Compound	System	Method	Remark	Result
bare Ru(0001) slab	C atom (in C9H15Pt; bonded to H, 2 C and Pt, and to Ru of the surface; C-C 1.46 to 1.48 Å, C-Pt 2.41 Å, C-surface Ru 2.32 Å; one of 2 alike) of the adsorbed product of the step Pt(MeCp)Me3 → C9H15Pt* + H* (Pt(MeCp)Me3 dissociates at a C-H bond of the ring's methyl), adsorbed at a surface density of 0.99 × 10¹⁴ per cm²	r2SCAN ΔSCF on r2SCAN+rVV10 geometries	not checked against measurements; the product may have lower forms	core-level C 1s binding-energy shift (relative to C bonded to H, 2 C and Pt in gaseous Pt(MeCp)Me3, 1.43, 1.43 and 2.33 Å from its heavy neighbours, after adding the adsorbate-free surface's work function) 0.08 eV; initial-state part of the C 1s shift (relative to C bonded to H, 2 C and Pt in gaseous Pt(MeCp)Me3, 1.43, 1.43 and 2.33 Å from its heavy neighbours, after adding the adsorbate-free surface's work function) 2.45 eV; final-state (screening) part of the C 1s shift (relative to C bonded to H, 2 C and Pt in gaseous Pt(MeCp)Me3, 1.43, 1.43 and 2.33 Å from its heavy neighbours, after adding the adsorbate-free surface's work function) -2.37 eV
amorphous InGaZnO4 with 6.9 OH per nm²	C atom (bonded to 2 H, O and C; one of 4 alike) of intact adsorbed Si(OEt)4, coverage 0.86 per nm²	r2SCAN ΔSCF on r2SCAN+rVV10 geometries	not checked against measurements; one small patch, and a learned potential made the glass; the surface is metastable, as it has a lower form; partly dissociated, with a bond stretched by over 18%; a bond of the surface opens	core-level C 1s binding-energy shift (relative to C bonded to 2 H, O and C in gaseous Si(OEt)4) -1.03 eV; initial-state part of the C 1s shift (relative to C bonded to 2 H, O and C in gaseous Si(OEt)4) -0.12 eV; final-state (screening) part of the C 1s shift (relative to C bonded to 2 H, O and C in gaseous Si(OEt)4) -0.91 eV
amorphous SiO2 with 4.1 Si-CH3 per nm²	C atom (in a molecule with no bond to the surface; bonded to H, 2 C and Hf; one of 5 alike) of intact adsorbed HfCp(NMe2)3, coverage 0.69 per nm²	r2SCAN ΔSCF on r2SCAN+rVV10 geometries	not checked against measurements; one small patch, and a learned potential made the glass	core-level C 1s binding-energy shift (relative to C bonded to H, 2 C and Hf in gaseous HfCp(NMe2)3) -0.78 eV; initial-state part of the C 1s shift (relative to C bonded to H, 2 C and Hf in gaseous HfCp(NMe2)3) -0.17 eV; final-state (screening) part of the C 1s shift (relative to C bonded to H, 2 C and Hf in gaseous HfCp(NMe2)3) -0.61 eV
HfO2 (amorphous, 6.7 surface OH per nm²)	C atom (bonded to 3 H and C; one of 3 alike) of intact adsorbed GaEt3, adsorbed at a surface density of 0.84 × 10¹⁴ per cm²	HSE06 ΔSCF on r2SCAN+rVV10 geometries	not checked against measurements; one small patch, and a learned potential made the glass	core-level C 1s binding-energy shift (relative to C bonded to 3 H and C in gaseous GaEt3) -1.50 eV